Simulation summary

[hybrid DFT (HSE06)] BaYCo4P4 (P4/mmm), (101) surface, 7.0 Å film: electronic DOS in a window of about ±0.2 eV centered on the Fermi energy = 0.215 states/eV per atom
[DFT (r2SCAN)] Sc2CrC2 (C2/m), (001) surface, 16.5 Å film: electronic DOS in a window of about ±0.2 eV centered on the Fermi energy = 0.587 states/eV per atom
[DFT (PBEsol)] (001) cubic Al3V2 surface (P4132, #213), 11.6 Å slab: electronic DOS in a window of about ±0.2 eV centered on the Fermi energy = 0.835 states/eV per atom
[DFT (PBEsol)] (100) monoclinic Mo3Ti2 surface (C2/m, #12), 19.0 Å slab: electronic DOS in a window of about ±0.2 eV centered on the Fermi energy = 1.065 states/eV per atom
[r²SCAN+rVV10] (100) tetragonal Al5Fe2Ti surface (I4/mmm, #139), 9.8 Å slab: electronic DOS in a window of about ±0.2 eV centered on the Fermi energy = 0.436 states/eV per atom, spin polarization near EF = -23.73 %, largest local magnetic moment (spin contribution) = 2.674 μ_B
[DFT (r2SCAN)] Y6PdCu5 (Cmmm), (010) surface, 14.6 Å film: electronic DOS in a window of about ±0.2 eV centered on the Fermi energy = 0.722 states/eV per atom
[r²SCAN+SOC] trigonal Mo4W3Ta2 (P-3m1, #164) (remark: doubtful): electronic DOS in a window of about ±0.2 eV centered on the Fermi energy = 0.336 states/eV per atom
[BEEF-vdW] rhombohedral Ni3Pt (R-3m, #166): electronic DOS in a window of about ±0.2 eV centered on the Fermi energy = 1.567 states/eV per atom, average Fermi velocity = 2.684 10⁵ m/s, spin polarization near EF = -77.65 %, largest local magnetic moment (spin contribution) = 0.723 μ_B
[DFT (PBEsol)] MgB2, (10-11) surface slab, about 11 Å thick, with aluminum in place of the outermost magnesium: electronic DOS in a window of about ±0.2 eV centered on the Fermi energy = 0.245 states/eV per atom
[r²SCAN+SOC] YCu2As2 (P-3m1), (11-20) surface, 6.0 Å film: electronic DOS in a window of about ±0.2 eV centered on the Fermi energy = 0.651 states/eV per atom
[TASK] (100) tetragonal BiCoLa3 surface (I4/mcm, #140), 14.9 Å slab: electronic DOS in a window of about ±0.2 eV centered on the Fermi energy = 0.552 states/eV per atom
[DFT (PBEsol)] (101) tetragonal Al2Zn4Ca surface (I4/mmm, #139), 4.1 Å slab: electronic DOS in a window of about ±0.2 eV centered on the Fermi energy = 0.551 states/eV per atom
[DFT (r2SCAN)] tetragonal Pt5Rh4 (I4/mmm, #139): electronic DOS in a window of about ±0.2 eV centered on the Fermi energy = 1.757 states/eV per atom
[mBEEF] tetragonal Zr4YN4 (I4/m, #87): electronic DOS in a window of about ±0.2 eV centered on the Fermi energy = 0.333 states/eV per atom
[DFT (PBEsol)] tetragonal Zn2Ag2Sr (P4/nmm, #129): electronic DOS in a window of about ±0.2 eV centered on the Fermi energy = 0.492 states/eV per atom
[r²SCAN+rVV10] (100) tetragonal MnNb8 surface (I4/mmm, #139), 4.8 Å slab: electronic DOS in a window of about ±0.2 eV centered on the Fermi energy = 1.141 states/eV per atom
[EV93] ScAuCuGa (F-43m): electronic DOS in a window of about ±0.2 eV centered on the Fermi energy = 0.365 states/eV per atom, average Fermi velocity = 6.238 10⁵ m/s
[r²SCAN+SOC] (100) monoclinic Mo2V5 surface (C2/m, #12), 9.0 Å slab: electronic DOS in a window of about ±0.2 eV centered on the Fermi energy = 0.982 states/eV per atom
[hybrid DFT (HSE06)] (100) orthorhombic Hf3CSb surface (Cmcm, #63), 5.2 Å slab: electronic DOS in a window of about ±0.2 eV centered on the Fermi energy = 0.602 states/eV per atom
[r²SCAN+D3(BJ)] (11-20) rhombohedral TiKS2 surface (R3m, #160), 3.5 Å slab (remark: doubtful: the cell's symmetry or starting geometry may have kept it from a lower structure): electronic DOS in a window of about ±0.2 eV centered on the Fermi energy = 1.239 states/eV per atom
[BEEF-vdW] Ir4Al, (100) film, about 9 Å thick ({310} on the underlying cubic axes), with Pt for the outermost Ir: electronic DOS in a window of about ±0.2 eV centered on the Fermi energy = 0.839 states/eV per atom
[DFT-LDA] tetragonal Cu2ScY (P4/mmm, #123): electronic DOS in a window of about ±0.2 eV centered on the Fermi energy = 0.655 states/eV per atom, average Fermi velocity = 4.310 10⁵ m/s
[DFT (PBEsol)] (10-10) trigonal Ga6Ni2Co surface (P-3m1, #164), 6.9 Å slab (remark: doubtful): electronic DOS in a window of about ±0.2 eV centered on the Fermi energy = 0.534 states/eV per atom
[BEEF-vdW] Fe6Co (R-3m), (0001) surface, 17.0 Å film: electronic DOS in a window of about ±0.2 eV centered on the Fermi energy = 0.813 states/eV per atom, spin polarization near EF = 4.38 %, largest local magnetic moment (spin contribution) = 2.844 μ_B
[hybrid DFT (HSE06)] (001) monoclinic RhV4 surface (C2/m, #12), 15.7 Å slab: electronic DOS in a window of about ±0.2 eV centered on the Fermi energy = 0.674 states/eV per atom
[DFT (PBEsol)] (110) tetragonal Al5RhRu4 surface (P4/mmm, #123), 8.4 Å slab: electronic DOS in a window of about ±0.2 eV centered on the Fermi energy = 0.790 states/eV per atom
[hybrid DFT (HSE06)] (101) tetragonal Bi4PdRh surface (P4/mmm, #123), 7.7 Å slab: electronic DOS in a window of about ±0.2 eV centered on the Fermi energy = 0.421 states/eV per atom
[v2-sregTM] hexagonal AlAuHf (P-62m, #189): electronic DOS in a window of about ±0.2 eV centered on the Fermi energy = 0.353 states/eV per atom
[hybrid DFT (HSE06)] (11-20) hexagonal MoW2TaN4 surface (P-6m2, #187), 7.1 Å slab: electronic DOS in a window of about ±0.2 eV centered on the Fermi energy = 0.373 states/eV per atom
[hybrid DFT (HSE06)] (11-20) rhombohedral SnAu2Ba surface (R-3m, #166), 11.9 Å slab: electronic DOS in a window of about ±0.2 eV centered on the Fermi energy = 0.344 states/eV per atom
[AM05] tetragonal GaCoTi2 (P4/mmm, #123): electronic DOS in a window of about ±0.2 eV centered on the Fermi energy = 1.169 states/eV per atom, average Fermi velocity = 1.992 10⁵ m/s
[r²SCAN+rVV10] (100) tetragonal Sn4Co surface (P4/nbm, #125), 9.3 Å slab: electronic DOS in a window of about ±0.2 eV centered on the Fermi energy = 0.640 states/eV per atom